Calculated properties

formula & symmetry & functional & calculated VBM–CBM gap [eV] \\
\hline
La2AlSi2 & Immm & LDA (VWN) & 0.00 \\